{"compound": "Cs2PdF3I", "space_group": "Amm2, #38", "method": "HSE06", "computed direct band gap [eV]": 2.603}
{"compound": "Sr2Pt", "space_group": "R-3m, #166", "method": "SevenNet-l3i5 (machine-learned potential)", "lowest zone-centre optic mode frequency (negative when imaginary) [cm⁻¹]": 86.13}